formula  space group  theory  density of states within about 0.2 eV of the Fermi level [states/eV per atom]  spin polarisation near the Fermi level [%]  largest spin moment on one atom [μB]
MnPdGe  P-62m  DFT-LDA  0.330  -33.72  3.078